Calculated properties

In experiments on TaB2 (P6/mmm), the formation enthalpy is -50.2 kcal/mol. With BLYP, we obtain for AlB2-type TaB2 [P6/mmm] (remark: doubtful: it includes the strain energy of another functional's geometry) a formation enthalpy of -0.5 eV/atom.
Calculations on Na6TeSeH2 [Fm-3m] with OFR2 yield a formation enthalpy of -0.7 eV/atom.
With PBEsol, we obtain for monoclinic Ca$_3$CdO$_5$Sr [Cm] a formation enthalpy of -2.6 eV/atom.
With rSCAN, we obtain for orthorhombic BrCsI$_2$Pb [Cmc2$_1$] (remark: doubtful: it includes the strain energy of another functional's geometry) a formation enthalpy of -1.4 eV/atom.
Calculations on tetragonal AuSe$_4$Y$_5$ [I4/m] with N12 (remark: doubtful: it includes the strain energy of another functional's geometry) yield a formation enthalpy of -1.5 eV/atom.
With BEEF-vdW, we obtain for Zr9Mo4O3 [P63/mmc] a formation enthalpy of -1.1 eV/atom.
With PET-OMAD-S (machine-learned potential), we obtain for rhombohedral Cd$_3$Hg$_2$SeTe$_4$ [R3m] a formation enthalpy of -0.3 eV/atom.
With r²SCAN, we obtain for MgBe2S3 [Cc] a formation enthalpy of -1.3 eV/atom.
With HSE06, we obtain for monoclinic Ni$_3$P$_4$PdTiZr$_2$ [Pm] (remark: doubtful: it includes the strain energy of another functional's geometry) a formation enthalpy of -1.1 eV/atom.
With PBEsol, we obtain for monoclinic AsAuCuK$_4$P [Cm] a formation enthalpy of -0.4 eV/atom.
Calculations on monoclinic AgAuPt$_8$ [P2/m] with PET-OMat-S (machine-learned potential) yield a formation enthalpy of 0.0 eV/atom.
With SCAN, we obtain for tetragonal Cu$_4$O$_4$Sc$_2$Se$_3$TeY$_2$ [I4mm] (remark: doubtful: it includes the strain energy of another functional's geometry) a formation enthalpy of -2.1 eV/atom.
Calculations on hexagonal BeHfSi [P6$_3$/mmc] with GAM yield a formation enthalpy of -0.8 eV/atom.
Calculations on CeIr2Sn2 [P4/nmm] with PBEsol yield a formation enthalpy of -0.5 eV/atom.
Experiment gives O4SrW (I41/a) a formation enthalpy of -398.3 kcal/mol (298 K). With r²SCAN, we obtain for scheelite O$_4$SrW [I4$_1$/a] a formation enthalpy of -2.9 eV/atom.
With MACE-MPA-0+D3(BJ) (machine-learned potential), we obtain for a sheet of Sb2SeTe2 [P-1] (1 layer) a formation enthalpy of -0.1 eV/atom.
With LDA, we obtain for triclinic As$_3$Bi$_6$SbSe$_4$ [P1] (remark: doubtful: it includes the strain energy of another functional's geometry) a formation enthalpy of -0.1 eV/atom.
With HSE06, we obtain for orthorhombic BaCdO$_2$ [Pnma] a formation enthalpy of -1.9 eV/atom.
With vdW-DF-C09, we obtain for orthorhombic Au$_3$KSn$_3$ [Pmmn] (remark: doubtful: it includes the strain energy of another functional's geometry) a formation enthalpy of -0.3 eV/atom.
Calculations on CaCoO2 [Cmmm] with HSE06 (remark: doubtful: it includes the strain energy of another functional's geometry) yield a formation enthalpy of -2.1 eV/atom.
Calculations on monoclinic C$_2$Hf$_2$OSZr$_2$ [P2/m] with PBEsol yield a formation enthalpy of -1.6 eV/atom.
Calculations on Hf2Mo2C3 [C2/m] with PBEsol yield a formation enthalpy of -0.6 eV/atom.
With r2SCAN+SOC, we obtain for rhombohedral Au$_6$Bi$_5$In [R32] a formation enthalpy of 0.0 eV/atom.
With r²SCAN, we obtain for Hf3NbCN2 [Imm2] a formation enthalpy of -1.3 eV/atom.
With MS-PBEl, we obtain for PtPd3Bi8 [R-3] (remark: doubtful: it includes the strain energy of another functional's geometry) a formation enthalpy of -0.2 eV/atom.
With HSE06, we obtain for triclinic Mg$_4$SSe$_3$TeZn [P1] a formation enthalpy of -1.2 eV/atom.
With PET-OMAD-S (machine-learned potential), we obtain for Ca3Hg2As4 [C2/m] a formation enthalpy of -0.8 eV/atom.
With PBEsol, we obtain for orthorhombic IrRu$_2$W [Cmcm] a formation enthalpy of -0.2 eV/atom.
Calculations on tetragonal B$_2$CaCo$_2$N [I4/mmm] with PET-OMat-S (machine-learned potential) yield a formation enthalpy of -0.6 eV/atom.
With r²SCAN, we obtain for tetragonal La$_2$MgPt$_2$ [P4/mbm] a formation enthalpy of -1.1 eV/atom.
With AM05, we obtain for orthorhombic AsGa$_3$NP [Imm2] (remark: doubtful: it includes the strain energy of another functional's geometry) a formation enthalpy of -0.2 eV/atom.
Calculations on trigonal Mo$_2$N$_6$V$_3$Zr [P3m1] with r²SCAN yield a formation enthalpy of -1.0 eV/atom.